Q: What does RPBE give for the Σ37 (743)[-111] symmetric tilt grain boundary in CsCl-type NiAl (remark: not checked against measurements; a lower structure may exist; may depend on the cell's size)?
A: The work of separation per unit area is 2.59 J m-2.

Task: estimate the HSE06 ΔSCF on r2SCAN+rVV10 geometries result for a surface Ga atom (bonded to 4 O, and to Cl of the adsorbate; 1.0 Å below the adsorbate-free surface's top heavy atom) beside the adsorbed product of the step O-H* + TiCl4 → O-TiCl3* + HCl on amorphous InGaZnO₄ bearing 6.9 OH groups per square nanometer (areal coverage of 0.86 per square nanometer) (remark: its lab check passed, but had no case like this; one small patch, and a learned potential made the glass; the surface is metastable, as it has a lower form; the product may have lower forms).
Answer: binding energy offset of the gallium 2p3/2 photoemission peak from the substrate's own peak 0.62 eV

Task: estimate the r2SCAN+rVV10 result for the reaction Si-O + HF → Si-F + H-O of one molecule with one Si-O bond in FSG (SiOF) with 7 at.% F (modeled as Si₃₆F₈O₆₈) (in the final state of the reaction at Si in 4-fold O coordination, cleaving a typical 1.62 Å bond to O that linked 2 Si at an angle of 142°) (remark: the glass is a bond-switching model).
Answer: net charge on the attacked Si by Bader partitioning 3.28 e, partial charge (Bader) on the leaving O -1.47 e, partial charge (Bader) on the molecule's F -0.86 e and QTAIM charge of the transferred H atom 0.68 e

Task: estimate the r2SCAN+rVV10 result for an isolated Rh atom on Ru(0001) precovered with 1 ML of fcc-site H.
Answer: d_min(adatom–H) at the lowest-energy adsorption site 1.75 Å, perpendicular height over the clean surface's highest atom, in the most favorable site 1.12 Å, Bader charge at the lowest-energy site 0.05 e and adatom spin moment magnitude (Hirshfeld) at the preferred adsorption site 0.00 Bohr magnetons

Q: What does LAK on r2SCAN geometries give for an O atom (bonded to 3 In; 3.10 Å from the defect) at an O vacancy holding two H (charge 0; as two H on metals; the missing O was bonded to 3 In; nearest metals In at 1.9 Å, In at 2.2 Å, In at 2.3 Å, Zn at 2.9 Å and Zn at 3.2 Å) in amorphous In-Ga-Zn oxide (In:Ga:Zn = 4:2:3) (remark: such values missed their lab check; a learned potential made the glass; the sign means little, as η is near 1)?
A: The nuclear quadrupole coupling constant C_Q of ¹⁷O is 3.34 MHz.

Q: What does ωB97M-V/SMD//B3LYP-D4 give for HF-induced B–O bond rupture in aqueous solution for the borosilicate glass model B(OH)F-OSi(OH)₃ (plus 3 explicit H2O, etchant conc. 1 M, proceeding associatively) (remark: this method missed its lab check)?
A: The gas-phase electronic contribution to the activation free energy at 25 °C is 32.0 kJ/mol, the continuum solvation contribution to the Gibbs energy of activation at 25 °C is 14.0 kJ/mol, the ZPE part of the Gibbs barrier (25 °C) is -2.3 kJ/mol, the thermal correction to ΔH‡ at 25 °C (ZPE not included) is -0.2 kJ/mol and the entropic contribution (−TΔS‡) to the Gibbs free energy of activation at 25 °C is 1.5 kJ/mol.

Task: estimate the r2SCAN meta-GGA result for Co hopping between interstitial positions in trigonal diniobium nitride in P3̄1m.
Answer: q_Bader(Co) at the transition state -0.92 e, transition-state cobalt magnetic moment 0.76 Bohr magnetons, transition-state relaxation volume 11.8 Å^3 and closest Co-Nb contact in the saddle-point configuration 2.07 Å

Task: estimate the r2SCAN ΔSCF on r2SCAN+rVV10 geometries result for an O atom (bonded to S, and to Si of the surface; one of 2 alike) of intact adsorbed SO2 on bare Si(100), with buckled dimers (p(2×2)) (coverage 0.85 per nm²) (remark: its lab check passed, but had no case like this).
Answer: O 1s core-electron binding energy (CEBE) from the adsorbate-free substrate's vacuum level on a scale anchored to one measured line 536.78 eV

Task: estimate the DFT-LDA result for Ca/Si co-substituted wurtzite AlN with cation-site fractions of 16.7% Ca and 16.7% Si ((0001) film, equibiaxial strain +1%, one SQS realization, cell contents Al₃₂Ca₈Si₈N₄₈) (remark: not checked against measurements).
Answer: lattice parameter a 3.193 Å and unit-cell dimension along the c axis 4.998 Å

Q: What does rev-vdW-DF2 give for the reaction Ni(Me-amd)* + H* → Ni* + HMe-amd* on Ni/Si-terminated NiSi(111) (HMe-amd: N,N'-dimethylacetamidine, Me-amd: N,N'-dimethylacetamidinate) (remark: this method missed its lab check; the saddle is only one stage's, and another may be higher; DFT didn't follow the whole path)?
A: The activation energy relative to the separately adsorbed reactants is 1.49 eV.

Q: What does a mean-field microkinetic model on r2SCAN+rVV10//rev-vdW-DF2 (worse than guessing on published processes) give for the Rh(CH₂CHCH₂)₃/purge/Al(N(CH₃)₂)3/purge/H₂/purge sequence for thermal ALD of RhAl on Al/Rh-terminated RhAl(110) (doses: 10 Pa for 2 s then 100 Pa for 10 s then 100 Pa for 10 s, with 5 s purges) (remark: this model missed its lab check; the model has no sink for the precursor's carbon, so any that stays limits growth; self-limited growth)?
A: The net Al GPC at 300 °C is 1.7 atoms/nm² and the net Rh GPC at 300 °C is 1.7 atoms/nm².

Task: estimate the harmonic transition-state theory on optB88-vdW//rev-vdW-DF2 result for the surface reaction hfac(ads) + CH₃OH(ads) → Hhfac(ads) + CH₃O(ads) on Ir(111) (Hhfac: hexafluoroacetylacetone (enol), hfac: hexafluoroacetylacetonate) (remark: the same calculation in rev-vdW-DF2 missed its lab check on barriers).
Answer: log10 of the site-normalized backward rate constant in s⁻¹ at unit coverages, 300 °C 13.1

Task: estimate the HSE06 ΔSCF on r2SCAN geometries result for an In atom (neighbours O at 2.11, 2.21, 2.22, 2.23 and 2.30 Å; H at 1.87 Å; nearest metal Zn at 3.08 Å; 1.87 Å from the defect) at interstitial H (charge -1; as H on metal; nearest metals In at 1.9 Å, In at 1.9 Å, Zn at 2.8 Å, Zn at 2.9 Å and In at 3.1 Å) in amorphous indium zinc oxide with an atomic In:Zn ratio of 5:1 (remark: not checked against measurements; a learned potential made the glass; usually not the lowest form at this charge; includes a lasting rearrangement of the glass; without the cell's charged background, about 0.2 eV higher per unit of positive charge).
Answer: In 3d chemical shift in binding energy, referenced to the average of all In sites in the defect-free film 0.08 eV

Q: What does RPBE on rescaled r2SCAN geometries give for a free-standing 1.76 nm thick (11-20) film of TaN in P-6m2 (12 atomic layers, 300 K, current along [0001]) (remark: not checked against measurements)?
A: The ballistic Landauer conductance per unit width at μ − EF = -0.2 eV is 6.64 G₀/nm, the ballistic Landauer conductance per unit width at μ − EF = -0.1 eV is 6.34 G₀/nm, the ballistic Landauer conductance per unit width at μ − EF = +0.1 eV is 5.17 G₀/nm and the ballistic Landauer conductance per unit width at μ − EF = +0.2 eV is 6.00 G₀/nm.

Q: What does r2SCAN meta-GGA give for the Σ39 (752)[-111] symmetric tilt grain boundary in bcc W (remark: this method missed its lab check)?
A: The grain boundary energy (γgb) is 2.731 J m-2 and the interface excess volume per area is 0.32 Å.

Task: estimate the scalar-relativistic LDA result for an isolated Ar⁰–Kr⁰ atom pair (lowest-energy spin-unrestricted solution found) (remark: unlike r2SCAN's).
Answer: net number of unpaired electrons at 1.1 Å 0.00